DFT results

Calculations on TiCl4 adsorbed on the N/Ti termination of TiN(100) with rev-vdW-DF2 yield a d(Ti_ads–N_surf), shortest of 1.95 Å, a shortest Ti_ads–Ti_surf distance of 3.01 Å, a d(Cl_ads–Ti_surf), shortest of 2.51 Å and a Ti–Cl bond distance in the adsorbate of 2.38 Å.
Calculations on GaN(10-10) with one NH2 on each top Ga and one H on each top N, with adsorbed TiCl4 (not dissociated, surface concentration 1.01E14 cm-2) with r2SCAN+rVV10 yield a length of the shortest adsorbate-to-surface Ti-N bond of 2.22 Å, a shortest donor-H-to-acceptor distance in N-H···Cl hydrogen bonds from the surface of 2.48 Å and a largest Ti-Cl bond length change upon adsorption of 0.171 Å.
Calculations on TiCl4 adsorbed on bare ZrN(100) (coverage 0.73 per nm², intact) with rev-vdW-DF2 yield a length of the shortest adsorbate-to-surface Ti-N bond of 2.02 Å.